First-principles data

compound & case & method & remark & result \\
\hline
RuF5 + HI + H2 thermal ALD of Ru on an Ru(0001) substrate, reactants dosed in the order listed & doses: 10 Pa for 2 s then 100 Pa for 10 s then 100 Pa for 10 s, with 5 s purges & a mean-field microkinetic model on rev-vdW-DF2 (worse than guessing on published processes) & this model missed its lab check; by-products leave only because the model's crowding weakens their binding; self-limited growth & net per-cycle Ru growth at 200 °C 0.26 atoms/nm²; net per-cycle Ru growth at 400 °C 0.56 atoms/nm² \\
amorphous InGaZnO4 of low density (4.75 g/cm³) & O atom (bonded to 1 In, 1 Ga and 1 Zn; to 1 In, 1 Ga and 2 Zn without the defect; 1.49 Å from the defect) at an O vacancy holding one H (charge +1; as H on metal; the missing O was bonded to 2 In and 1 Ga; nearest metals Ga at 1.9 Å, In at 2.4 Å, In at 2.9 Å, Zn at 3.3 Å and Zn at 4.0 Å) & LAK on r2SCAN geometries & such values missed their lab check; a learned potential made the glass & ¹⁷O quadrupole coupling C_Q (eQV_zz/h) 4.29 MHz \\
nitrogen incorporated in place of oxygen in an amorphous In-Ga-O network (In-to-Ga ratio of 1 to 2) & mean over sites & HISS & a learned potential made the glass; not checked against measurements, and a related check on crystals missed & energy change on filling the oxygen vacancy from ½N$_{2}$ (charge 0 before and -1 after, Fermi level at the conduction band edge, negative if favourable) -0.79 eV; energy change on filling the oxygen vacancy from ½N$_{2}$ (charge +2 before and -1 after, Fermi level at the conduction band edge, negative if favourable) -1.85 eV \\
SiH$_{2}$Cl$_{2}$ on chlorinated rutile TiO$_{2}$(110) (2.6 terminal Cl and 2.6 bridging Cl per nm²) & coverage 0.87 per nm², reacted: split into SiHCl2 (on O) and H (on Cl), 1 Si-H bond opened & HSE06-D3//r2SCAN+rVV10 & not checked against measurements; depends on the slab's thickness; other products may be lower & energy of reactive adsorption from the gas phase, negative for exothermic adsorption -0.56 eV \\
gaseous TiF3⁻ & singlet, anion of: titanium trifluoride & ωB97X-D3(BJ) & - & vibrational wavenumber in the harmonic approximation (mode 1 out of 6, lowest first) 47 cm⁻¹; vibrational wavenumber in the harmonic approximation (mode 2 out of 6, lowest first) 132 cm⁻¹; vibrational wavenumber in the harmonic approximation (mode 3 out of 6, lowest first) 154 cm⁻¹; vibrational wavenumber in the harmonic approximation (mode 4 out of 6, lowest first) 488 cm⁻¹; vibrational wavenumber in the harmonic approximation (mode 5 out of 6, lowest first) 569 cm⁻¹; vibrational wavenumber in the harmonic approximation (mode 6 out of 6, lowest first) 638 cm⁻¹ \\
the gas-phase ligand exchange CuI + Zn(C2H5)2 → Cu(C2H5) + Zn(C2H5)I & - & collision-limit rate theory on CCSD(T)//ωB97X-D3(BJ) & not checked against measurements; no saddle was found, and the real rate may be far lower & log10 of the upper-bound bimolecular rate constant in cm³/(molecule·s) at 100 °C (high-pressure limit) -10.0; log10 of the upper-bound bimolecular rate constant in cm³/(molecule·s) at 200 °C (high-pressure limit) -9.9; log10 of the upper-bound bimolecular rate constant in cm³/(molecule·s) at 300 °C (high-pressure limit) -9.8; log10 of the upper-bound bimolecular rate constant in cm³/(molecule·s) at 400 °C (high-pressure limit) -9.7 \\
the aqueous oxidation of the In-N bond of In(OH)2(H2O)-NH2 (a cluster model of InN) by Br2 & 3 further explicit waters, etchant at 1 mol/L, multistep oxidation & ωB97M-V/SMD//B3LYP-D4 & this method missed its lab check; rough, as its top isn't a saddle; the metal has fewer neighbors than in many solids, so may react far more easily than its film; the metal may hold too few waters; ωB97M-V's barriers on metals are below measured ones & gas-phase electronic contribution to ΔG‡ at 25 °C -115.1 kJ/mol; continuum solvation correction ΔΔG_solv to the free-energy barrier at 25 °C 113.6 kJ/mol; zero-point correction to the Gibbs free energy barrier at 25 °C 6.5 kJ/mol; thermal enthalpy correction to ΔG‡ (excluding ZPE) at 25 °C -5.0 kJ/mol; activation entropy term −TΔS‡ at 25 °C 65.8 kJ/mol \\
Hf$_{2}$Si$_{2}$O$_{5}$N$_{2}$ in the amorphous state & reaction Si-O + H2O → Si-OH + H-O of one molecule with one Si-O bond, at one 1.7 Å bond picked as typical, with the attacked Si bonded to 3 O and 1 N, and the leaving O to 2 Si and 1 Hf at angles of 121° and 127° to the bond & PBE0-D3(BJ) on r2SCAN+rVV10 geometries & not checked against measurements; a learned potential made the glass; other bonds change too; the search is unsure in glasses with a metal & energy of the pre-reaction complex relative to the gas-phase molecule and the bare glass 0.12 eV \\
slab of Pca2_1 Hf$_{0.5}$Zr$_{0.5}$O$_{2}$(001) in contact on both sides with the (001) surface of short-circuited tantalum electrodes & 8 cation planes thick, ordered alloy, bcc Ta strained to fit the film, abrupt single-domain model, polarization counted from cubic fluorite & spin-polarized r2SCAN+rVV10 on geometries relaxed without spin & the same calculation in HSE06 missed its lab check & conduction-band offset from the electrode Fermi level (P away from the interface) 1.39 eV; n-type Schottky barrier with polarisation pointing towards the interface 1.03 eV; hole Schottky barrier height with polarization pointing away from the interface 3.21 eV; hole Schottky barrier height with polarization pointing toward the interface 3.57 eV \\
vacancy-compensated Al-doped ZrO$_{2}$ in the antipolar Pbca structure, 6.25% Al on cation sites, 1.56% V_O on O sites & clamped to the polar phase's (111) plane at -1% biaxial strain, in its own lowest orientation, one quasi-random Zr30Al2O63 cell & DFT-PBEsol & not checked against measurements & shortest lattice parameter of the pseudocubic cell 5.017 Å; length of the middle pseudocubic axis 5.055 Å; longest edge of the pseudocubic cell 5.200 Å \\
amorphous Ta$_{2}$O$_{5}$ surface bearing 4.7 OH groups per nm² & dicarbonyl(cyclopentadienyl)(ethyl)ruthenium adsorbed, 1.27 nm² cell, gas at 10 Pa & transition-state theory on r2SCAN+rVV10 & not checked against measurements; one patch of a glass that a learned potential made; the slab has a lower form & log10 of the equilibrium fractional coverage by the intact molecule at 250 °C, ignoring reactions -4.1 \\
wurtzite GaN with Zn on 12.5% of the cation sites and Zr on 12.5% of the cation sites & stress-free, one quasi-random Ga36Zn6Zr6N48 cell & r2SCAN+rVV10 & not checked against measurements & ε$_{⊥}$^S (static, E ⊥ c) 10.85; clamped static relative permittivity along the c axis 14.43 \\